clean (111) surface of aluminum, band of the antisymmetric C-H stretch of CH3 bonded to N (4 modes per cell) at the reacting site after the step SiMe3* → SiMe2* + Me* (earlier: SiMe3(NMe2) dissociates at its bond to NMe2), 1.1 nm² cell by r2SCAN+rVV10 (remark: such values missed their lab check in r2SCAN+rVV10; the product may have lower forms) => harmonic vibrational frequency of the band's lowest mode 3032 cm^-1, highest harmonic frequency in the band 3081 cm^-1
β-Si₃N₄(0001) with NH₂ and NH coverages of 6.0 and 6.0 nm⁻², band of the C-H stretch of CH bonded to two C and Ru (the lower in wavenumber of 2 such; 2 modes per cell) at the reacting site after the step Ru(chd)(CO)3 → Ru(chd)(CO)2* + CO (chd = 1,3-cyclohexadiene), 1.5 nm² cell by r2SCAN+rVV10 (remark: such values missed their lab check in r2SCAN+rVV10; the product may have lower forms) => harmonic vibrational frequency of the band's lowest mode 3103 cm^-1, highest harmonic frequency in the band 3108 cm^-1
(101) surface of α-cristobalite SiO₂ with 4.9 Q³ silanols/nm², band of the O-H stretch of OH bonded to Si (2 modes per cell) at the reacting site after the step O-MoOCl3* + H → O-MoOCl2* + HCl (earlier: MoOCl4 binds at O-H and loses Cl as HCl), 1.6 nm² cell by r2SCAN+rVV10 (remark: such values missed their lab check in r2SCAN+rVV10; the product may have lower forms) => harmonic vibrational frequency of the band's lowest mode 3776 cm^-1, highest harmonic frequency in the band 3787 cm^-1
Ge(110) covered with hydrogen except at the reacting site, band of the Ge-H stretch of GeH bonded to three Ge (2 modes per cell) beside the reacting site before the step B2H6(g) → BH3* + BH3(g) (at two bonded surface atoms (bare Ge and bare Ge)), 1.4 nm² cell by r2SCAN+rVV10 => harmonic vibrational frequency of the band's lowest mode 2021 cm^-1, highest harmonic frequency in the band 2048 cm^-1
4H-SiC(0001), with one OH on each top Si atom, band of the O-H stretch of weakly hydrogen-bonded OH bonded to Mo and Si (2 modes per cell) at the reacting site after the step O-H* + MoO2Cl2 → O-MoO2Cl* + HCl, 1.0 nm² cell by r2SCAN+rVV10 (remark: an idealized termination; the product may have lower forms) => harmonic vibrational frequency of the band's lowest mode 3574 cm^-1, highest harmonic frequency in the band 3604 cm^-1
Si(111) covered with hydrogen except at the reacting site, band of the antisymmetric deformation of GeH3 bonded to Si (4 modes per cell) at the reacting site after the step Ge2H6(g) → GeH3* + GeH3* (at two neighbouring top atoms (bare Si and bare Si)), 1.2 nm² cell by r2SCAN+rVV10 (remark: the product may have lower forms) => harmonic vibrational frequency of the band's lowest mode 872 cm^-1, highest harmonic frequency in the band 883 cm^-1
GaAs(110) with 1 ML OH atop surface Ga and 1 ML H atop surface As (one per site), band of the symmetric C-H stretch of CH3 bonded to Si (3 modes per cell) at the reacting site after the step O-H* + SiMe3(NMe2) → O-SiMe3* + HNMe2, 1.4 nm² cell by r2SCAN+rVV10 (remark: the product may have lower forms) => harmonic vibrational frequency of the band's lowest mode 2989 cm^-1, highest harmonic frequency in the band 3005 cm^-1
AlN(101̄0) with 1 ML NH₂ atop surface Al and 1 ML H atop surface N (one per site), band of the rock of NH2 bonded to Al (6 modes per cell) at the reacting site before the step N-H* + HfCl4 → N-HfCl3* + HCl, 0.9 nm² cell by r2SCAN+rVV10 => harmonic vibrational frequency of the band's lowest mode 730 cm^-1, highest harmonic frequency in the band 756 cm^-1